{"formula": "VCsTeO6", "sg": "No. 74", "xc": "DFT-r2SCAN", "bulk modulus [GPa]": 137}